First-principles data

## hydroxylated (101) surface of α-cristobalite SiO2, 4.9 OH nm⁻², all single silanols, reaction O-H* + SiMe2(NMe2)2 → O-SiMe(NMe2)2* + CH4 (first ligand exchange), 1.63 nm² cell
RPBE//r²SCAN+rVV10 results
remark: not checked against measurements
adsorption energy before reaction (negative if bound): 0.05 eV
reaction energy (from the separated reactants to the separated products): -0.90 eV
reaction energy (from the separated reactants to the separated products, at the best site found): -1.22 eV
reaction energy (from the separated reactants to the adsorbed products, before desorption): -0.74 eV
desorption energy of the gaseous product: -0.15 eV

## clean Si(111)-2×2 with adatoms, reaction SiH2Cl2(g) → SiH2Cl* + Cl* (dissociative adsorption; SiH2Cl goes to the Si rest atom and Cl to the Si adatom) at an adatom and the nearest rest atom (bare Si and bare Si), 1.54 nm² cell
HSE06-D3(BJ)//r²SCAN+rVV10 results
remark: not checked against measurements
adsorption energy before reaction (negative if bound): -0.52 eV
reaction energy (from the separated reactants to the product): -2.40 eV